Simulation summary

## O vacancy with added NH near the interface of amorphous SiO2 on amorphous InGaZnO4, 6.4 Å into the a-InGaZnO4 from interface 1
HSE results
remark: one site in one model; a metastable level; the glass itself may hold the carrier; this method missed its lab check
transition level above valence band of amorphous InGaZnO4 (+1/0): 0.99 eV